How well do first-principles methods describe HfNiSn half-Heusler?

Shear modulus. Calculations give 85.1 GPa with AM05, 87.4 GPa with HSE, 84.4 GPa with GGA-PBEsol, 88.8 GPa with PBE0, 89.9 GPa with r2SCANh, 80.2 GPa with vdW-DF3-opt2, 75.1 GPa with BEEF-vdW, 79.5 GPa with rev-vdW-DF2, 88.5 GPa with DFT-LDA, 94.4 GPa with r2SCAN0, 73.6 GPa with RPBE, 86.5 GPa with r²SCAN, 77.3 GPa with GGA-PBE and 89.3 GPa with r2SCAN+D3. Measurements give 65.9 GPa (half-Heusler, isotropic polycrystal, printed as c44, RUS).

Poisson's ratio. Calculations give 0.242 with r²SCAN, 0.249 with GGA-PBEsol, 0.245 with OFR2, 0.247 with GGA-PBE, 0.244 with B3LYP, 0.246 with PBE+D3, 0.238 with HSE06+D3, 0.254 with DFT-LDA, 0.248 with AM05, 0.251 with vdW-DF-cx, 0.239 with HSE, 0.238 with PBE0, 0.235 with r2SCAN0 and 0.251 with WC. Experiment gives 0.223 (half-Heusler, polycrystal, RUS).